Calculated properties

With r2SCAN, we obtain for nitrogen substituting for boron in lanthanum dodecaboride (LaB12) [Fm-3m] (8.33% N doping) a ⟨d⟩ from the doped site to its 5 NNs of 1.739 Å and a ΔV_atom/V_atom of -2.925 %.